DFT results

According to optB88-vdW//r2SCAN+rVV10, the reaction MoCl5 → MoCl5* (between the inhibitors) at a full inhibitor layer of butanethiol (bound by BuSH → C4H9S* + ½ H2; 5.9 per nm²), less one molecule per cell, on Cu(100) (clean surface) (simulation cell cross-section 1.01 nm²) (remark: not checked against measurements; the inhibitors move aside, over an unknown barrier; the reference layer relaxed to a lower form) has a reaction energy from the separated reactants to the adsorbed products of -1.99 eV.

According to transition-state theory on ωB97M-V//r2SCAN+rVV10, the reaction NH2* + APTES → C9H22NO3Si* + NH3 (APTES = (3-aminopropyl)triethoxysilane) on a-Si<sub>3</sub>N<sub>4</sub> with 4.3 NH<sub>2</sub>/nm² and 4.3 NH/nm² (1.16 nm² periodic slab, gas held at 10 Pa) (remark: r2SCAN+rVV10 missed its lab check on sticking probabilities; a higher saddle may lie on the way; crowded by its periodic images; its edge-sharing tetrahedra may be unusually reactive; one patch of a glass that a learned potential made; the slab has a lower form) has a log10(net TOF / s⁻¹) at 150 °C, without competing reactions of -9.4, a log10(net TOF / s⁻¹) at 250 °C, without competing reactions of -8.4, a log10(net TOF / s⁻¹) at 350 °C, without competing reactions of -7.7 and a log10(net TOF / s⁻¹) at 450 °C, without competing reactions of -7.2.

According to transition-state theory on r2SCAN+rVV10, the reaction Mo(CO)6 → Mo(CO)5* + CO* at a full inhibitor layer of methanesulfonic acid (bound by MeSO3H → CH3SO3* + ½ H2; 5.6 per nm²), less one molecule per cell, on clean TiN(100) surface (1.78 nm² periodic slab, gas held at 10 Pa) (remark: not checked against measurements; a surface atom is drawn up, over an unknown barrier; from a constrained structure, not a true saddle; its electronic state is in doubt; with estimated vibrations) has a log10(A / s⁻¹) for the reaction from the adsorbed state at 250 °C of 10.6 and a log10 of the rate constant from the adsorbed state in s⁻¹ at 250 °C of -28.2.

At the HSE06-D3(BJ)//r2SCAN+rVV10 level, the reaction O-H* + Ta(NtBu)(NMe2)3 → O-Ta(NtBu)(NMe2)2* + HNMe2 (Ta(NtBu)(NMe2)3 = (tert-butylimido)tris(dimethylamido)tantalum) at a full inhibitor layer of (dimethylamino)trimethylsilane (bound by SiMe3(NMe2) + H* → SiC3H9* + C2H7N; 2.8 per nm²), less one molecule per cell, on amorphous SiO<sub>2</sub> with 4.1×10¹⁴ OH/cm² (simulation cell cross-section 1.45 nm²) (remark: not checked against measurements; includes a rearrangement of the surface; one patch of a glass that a learned potential made; the slab has a lower form) shows a change in transition-state energy on inhibition, inhibited minus uninhibited, most favourable site on each surface of 0.63 eV.

According to transition-state theory on r2SCAN+rVV10, the reaction Ru(acac)2(CO)2 → Ru(acac)2(CO)* + CO* (Ru(acac)2(CO)2 = bis(acetylacetonato)dicarbonylruthenium) at a full inhibitor layer of butanethiol (bound by BuSH → C4H9S* + ½ H2; 5.7 per nm²), less one molecule per cell, on bare Ru(0001) (1.57 nm² cell, gas at 10 Pa) (remark: not checked against measurements; a higher saddle may lie on the way; a product has no bond to the surface, and might desorb; from a constrained structure, not a true saddle; other bonds change too; the inhibitors move aside, over an unknown barrier; with estimated vibrations) has a decadic logarithm of the reverse reaction rate constant, k in s⁻¹, at 250 °C of 9.8.

At the r2SCAN+rVV10 level, an inhibitor layer of (dimethylamino)dimethyl(3,3,3-trifluoropropyl)silane (bound by SiMe2(C2H4CF3)(NMe2) → SiC6H13NF3* + CH3*) on W(110) (clean surface) (1.48 nm² periodic slab, molecular surface concentration 0.7 nm⁻²) (remark: this form may be reached only by further steps) shows a fraction of surface area covered by the molecules' vdW spheres of 0.46, a largest pinhole diameter of 6.1 Å and a mean height of the topmost atoms of the molecules above the surface of 5.0 Å.

According to HSE06-D3(BJ)//r2SCAN+rVV10, the reaction O-H* + Hf(OiPr)4 → O-Hf(OiPr)3* + iPrOH (Hf(OiPr)4 = tetraisopropoxohafnium) at a full inhibitor layer of aniline (bound by aniline + OH* → C6H6N* + H2O; 4.2 per nm²) on amorphous HfO2 with 6.7 OH per nm² (1.19 nm² cell) (remark: not checked against measurements; a surface atom is drawn up, over an unknown barrier; an unconfirmed saddle; one patch of a glass that a learned potential made) has a transition-state energy relative to the separated reactants of 0.85 eV and a change in transition-state energy on inhibition, inhibited minus uninhibited, most favourable site on each surface of 3.55 eV.

According to r2SCAN+rVV10, (1-ethyl-1,4-cyclohexadiene)(ethylbenzene)ruthenium adsorbed on Si(100) (2×1) reconstructed surface with every dimer atom capped by one Cl (simulation cell cross-section 1.18 nm²) (remark: an electron probably moves on adsorption; crowded by its periodic images) has a shortest distance from the molecule's H to the surface's Cl of 2.76 Å and a largest relative Ru–C bond length change (elongation) in the adsorbed molecule of 4 %.

At the transition-state theory on r2SCAN+rVV10 level, the reaction C4H10O3P* + H2O → BuPO3H2 + OH* at a full inhibitor layer of butylphosphonic acid (bound by BuPO3H2 → PC4H10O3* + ½ H2; 5.2 per nm²) on distorted bare cubic TaN(100) surface (1.54 nm² periodic slab, gas held at 10 Pa) (remark: this method missed its lab check on layers' densities and losses; other bonds change too; the ideal slab's distortion is peculiar to this cell; the reference surface relaxed to a lower form) shows a decadic logarithm of the reverse reaction rate constant, k in s⁻¹, at 250 °C of 10.9.

At the r2SCAN+rVV10 level, H2 adsorbed on a full inhibitor layer of trimethoxy(phenyl)silane (bound by SiPh(OMe)3 + H* → SiC8H11O2* + CH4O; 1.8 per nm²) on amorphous Al<sub>2</sub>O<sub>3</sub> with 7.2×10¹⁴ OH/cm² (simulation cell cross-section 1.11 nm²) (remark: this method missed its lab check on layers' densities and losses; one patch of a glass that a learned potential made; the slab has a lower form) shows an adsorption energy for molecular (undissociated) adsorption, negative if favourable of -0.08 eV.

At the transition-state theory on optB88-vdW//r2SCAN+rVV10 level, (cyclopentadienyl)tris(dimethylamido)hafnium adsorbed on bare WC(0001), ending in W (0.88 nm² cell) (remark: not checked against measurements) shows an activation energy for molecular desorption from the Arrhenius equation at 250 °C of 3.14 eV, a lg(k<sub>des</sub>/s⁻¹), molecular desorption, T = 150 °C of -13.1, a lg(k<sub>des</sub>/s⁻¹), molecular desorption, T = 250 °C of -6.0, a lg(k<sub>des</sub>/s⁻¹), molecular desorption, T = 350 °C of -1.1 and a lg(k<sub>des</sub>/s⁻¹), molecular desorption, T = 450 °C of 2.4.